| Compound | System | Functional | Remark | Molecular adsorption energy, E(surface + molecule) − E(surface) − E(molecule) [eV] |
|---|---|---|---|---|
| bare Cu(111) | H2O adsorbed on a full inhibitor layer of thiophene (bound by thiophene → C4H3S* + ½ H2; 4.7 per nm²), 1.48 nm² cell | r2SCAN+rVV10 | this method missed its lab check on layers' densities and losses; includes a rearrangement of the surface; the reference surface relaxed to a lower form | -0.28 |
| clean (100)-oriented TiN surface | tricarbonyl(trimethylenemethane)ruthenium adsorbed on a full inhibitor layer of phenylphosphonic acid (bound by PhPO3H2 → PC6H6O3* + ½ H2; 4.5 per nm²), 1.78 nm² cell | r2SCAN+rVV10 | not checked against measurements; its electronic state is in doubt | -0.41 |
| bare tungsten(110) | ZrCl4 adsorbed on a full inhibitor layer of butanethiol (bound by BuSH → C4H9S* + ½ H2; 6.1 per nm²), 1.48 nm² cell | optB88-vdW//r2SCAN+rVV10 | not checked against measurements | -0.50 |
| bare ruthenium(0001) | RuO4 adsorbed on a full inhibitor layer of butanoic acid (bound by nPrCOOH → C4H7O2* + ½ H2; 6.3 per nm²), less one molecule per cell,, 1.57 nm² cell | optB88-vdW//r2SCAN+rVV10 | not checked against measurements; it binds more strongly between the inhibitors; the adsorbed precursor is ionized, so this holds only at about one per cell | -0.98 |
| α-cristobalite SiO2(101) with 4.9 NH2 per nm² | (cyclopentadienyl)tris(dimethylamido)hafnium adsorbed, 1.63 nm² cell | ωB97M-V//r2SCAN+rVV10 | not checked against measurements; the slab has a lower form; the surface is metastable, as it has a lower form | -0.98 |
| amorphous HfO₂ with 6.7×10¹⁴ OH/cm² | tetrakis(dimethylamido)hafnium adsorbed on a full inhibitor layer of p-toluidine (bound by toluidine + OH* → C7H8N* + H2O; 4.2 per nm²), less one molecule per cell,, 1.19 nm² cell | ωB97M-V//r2SCAN+rVV10 | not checked against measurements; one patch of a glass that a learned potential made | -1.12 |
| amorphous Si3N4 with 4.3 NH2 and 4.3 NH per nm² | tetrakis(dimethylamido)hafnium adsorbed on a full inhibitor layer of (3-aminopropyl)triethoxysilane (bound by APTES → SiC9H22NO3* + H*; 1.7 per nm²), 1.16 nm² cell | optB88-vdW//r2SCAN+rVV10 | not checked against measurements; one patch of a glass that a learned potential made; the reference layer relaxed to a lower form; the slab has a lower form | -1.28 |
| bare molybdenum(110) | Si(NCO)4 adsorbed on a full inhibitor layer of butanethiol (bound by BuSH → C4H9S* + ½ H2; 5.9 per nm²), 1.54 nm² cell | r2SCAN+rVV10 | not checked against measurements | -0.51 |